DFT results

We ran DFT (LDA) on orthorhombic rubidium hydroxide (RbOH) (space group Cmcm) (+4.5% shear deformation between [010] and [001]) and found that its hole mass (harmonic mean over directions) is 1.570 m_e, its energy relative to the unstrained cell is 0.176 meV/atom and its shear stress is 0.157 GPa.
We ran revPBE on cubic PbTiO3 (space group Pm-3m) and found that its hole mass (harmonic mean over directions) is 0.453 m_e.
When rhombohedral AlIn2O6Y (space group R3) (uniaxial strain ε = -0.8% along [0001]) is calculated with AM05, the hole mass (harmonic mean over directions) is 1.924 m_e, the energy relative to the unstrained cell is 0.512 meV/atom and the uniaxial stress, positive in tension is -1.469 GPa.
When trigonal Al2In3N6Sc (space group P31m) (uniaxial strain ε = -1.6% along [11-20]) is calculated with DFT-PBE, the hole mass (harmonic mean over directions) is 0.517 m_e, the energy relative to the unstrained cell is 1.936 meV/atom and the uniaxial stress, positive in tension is -2.748 GPa.
When rhombohedral I6ZnZr (space group R3) is calculated with PBE+D3(BJ), the hole mass (harmonic mean over directions) is 0.654 m_e.
When TiSi3O8 (space group P2/m) is calculated with PW91, the hole mass (harmonic mean over directions) is 1.639 m_e.
We ran DFT-r2SCAN on trigonal SeTe2Zn3 (space group P3m1) and found that its hole mass (harmonic mean over directions) is 0.241 m_e, its shear modulus (Hill average) is 26.33 GPa, its Young's modulus (Hill average) is 67.90 GPa, its elastic constant C11 is 94.25 GPa and its elastic constant C12 is 35.69 GPa.
We ran PBE+D3(BJ) on HfSSe (space group R3m) (-1% uniaxial strain along [1-100]) (remark: doubtful: the gap is so narrow that the bands may be inverted) and found that its hole mass (harmonic mean over directions) is 0.314 m_e.
When orthorhombic silver thiophosphate (Ag3PS4) (space group Pmn2_1) (+1.2% biaxial strain parallel to (001)) is calculated with DFT (LDA), the hole mass (harmonic mean over directions) is 1.092 m_e.
We ran DFT-PBE on monoclinic Cu2InO4Sc (space group P2/m) (remark: doubtful) and found that its hole mass (harmonic mean over directions) is 4.185 m_e.
When monoclinic Ge3O8Si (space group P2/m) (under biaxial strain of +2% in the (100) plane, other dimensions fixed) is calculated with revTPSS, the hole mass (harmonic mean over directions) is 1.383 m_e, the energy relative to the unstrained cell is 13.20 meV/atom and the mean in-plane stress, positive in tension is 11.43 GPa.
We ran DFT-PBE on NaLiTaNbO6 (space group R3) (+3.6% uniaxial strain along [0001], other dimensions held) (remark: doubtful) and found that its hole mass (harmonic mean over directions) is 3.663 m_e.
When trigonal Al3AsP2 (space group P3m1) is calculated with DFT-PBE, the hole mass (harmonic mean over directions) is 0.309 m_e, the shear modulus (Hill average) is 44.47 GPa, the Young's modulus (Hill average) is 111.9 GPa, the elastic constant C11 is 144.7 GPa and the elastic constant C12 is 47.88 GPa.
When monoclinic O5TaV (space group P2_1/m) is calculated with DFT (LDA), the hole mass (harmonic mean over directions) is 2.515 m_e.
We ran DFT-PBEsol on GeZr3O8 (space group P-4m2) and found that its hole mass (harmonic mean over directions) is 1.358 m_e.
When glaserite-type K3NaO8Se2 is calculated with DFT (LDA) (remark: doubtful), the hole mass (harmonic mean over directions) is 4.150 m_e.
When monoclinic Cl2NbS2 (space group C2/m) (uniaxial strain ε = -0.8% along [100]) is calculated with DFT (LDA) (remark: doubtful), the hole mass (harmonic mean over directions) is 1.928 m_e.
When rhombohedral InN5Sc4 (space group R-3m) is calculated with SCAN, the hole mass (harmonic mean over directions) is 0.398 m_e.
We ran DFT-PBE on tetragonal Cs2Cu2Se4Ti (space group P4_2/mcm) (remark: doubtful) and found that its hole mass (harmonic mean over directions) is 1.072 m_e.
We ran GFN1-xTB (tight binding) on tetragonal O8Ti3Zr (space group P-4m2) (under an applied pressure of 8 GPa) (remark: doubtful) and found that its hole mass (harmonic mean over directions) is 3.282 m_e.
When monoclinic GeO8Si3 (space group C2) (under biaxial strain of +2% in the (001) plane, other dimensions fixed) is calculated with RPBE, the hole mass (harmonic mean over directions) is 2.463 m_e.
When monoclinic MoSe6Te2W3 (space group Pm) is calculated with GLLB-SC, the hole mass (harmonic mean over directions) is 1.043 m_e.
When monoclinic AlGa6InN8 (space group Cm) (uniaxial strain ε = +1.5% along [100]) is calculated with LAK, the hole mass (harmonic mean over directions) is 0.662 m_e.
When Ga4Al2P3As3 (space group Cm) is calculated with DFT-PBE, the hole mass (harmonic mean over directions) is 0.221 m_e.
We ran PBEsol+U on orthorhombic titanium orthosilicate (TiSiO4) (space group Cmmm) and found that its hole mass (harmonic mean over directions) is 1.685 m_e.
We ran DFT-r2SCAN on tetragonal Al2CaHfO6 (space group P4/mmm) and found that its hole mass (harmonic mean over directions) is 0.831 m_e.
When rhombohedral IGZO (InGaZnO4) (space group R3m) (+0.8% biaxial strain parallel to (0001)) is calculated with RPBE (remark: doubtful), the hole mass (harmonic mean over directions) is 1.127 m_e.
We ran mBJ on tetragonal lithium gallate (LiGaO2) (space group P4_12_12) and found that its hole mass (harmonic mean over directions) is 2.056 m_e.
We ran PBE+D3(BJ) on monoclinic In3SSe2 (space group Cm) (+1% biaxial strain parallel to (100)) and found that its hole mass (harmonic mean over directions) is 0.148 m_e, its energy relative to the unstrained cell is 0.944 meV/atom and its mean in-plane stress, positive in tension is 0.546 GPa.
We ran DFT-r2SCAN on stannite Ag2S4SiZn and found that its hole mass (harmonic mean over directions) is 1.091 m_e.
We ran DFT-r2SCAN on matlockite-type BaFI (remark: doubtful) and found that its hole mass (harmonic mean over directions) is 0.967 m_e.
We ran r2SCAN+D3(BJ) on Mo4SSe7 (space group P3m1) (+2% biaxial strain in the (0001) plane) and found that its hole mass (harmonic mean over directions) is 0.930 m_e, its energy relative to the unstrained cell is 10.91 meV/atom and its mean in-plane stress, positive in tension is 4.374 GPa.